Compound & Symmetry & Method & Remark & Enthalpy of formation [eV atom⁻¹] \\
\hline
IrIn2 & Fm-3m & DFT-HSE06 & - & -0.28 \\
Cd6HfO8 & Fm-3m & DFT-PBEsol & - & -1.50 \\
Zr2GaN & R-3m & SevenNet-0 (machine-learned potential) & - & -1.14 \\
MgGa2Al2 & I4/mmm & AM05 & doubtful: it includes the strain energy of another functional's geometry & -0.02 \\
Ti3CuAl2 & P2/m & DFT-HSE06 & doubtful: it includes the strain energy of another functional's geometry & -0.29 \\
MgSn2S2Se & Immm & AM05 & - & -0.64 \\
NbIr4 & I4/m & DFT-HSE06 & - & -0.43 \\
Sc6Ni2RuIr3 & C2/m & r²SCAN+rVV10 & - & -0.85 \\